Simulation summary

[DFT-PBEsol] EuGaO3 (C2/m): ⟨d_NN⟩ (Eu site, 7-fold coordination) = 2.360 Å